r2SCAN predicts that the (101) YGeS surface (space group #129) (13.7 Å thick film) has an average nearest-neighbour interatomic distance of 2.650 Å, a vertical distance between the film's topmost and bottommost nuclei of 13.35 Å and a closest atom–atom distance of 2.496 Å.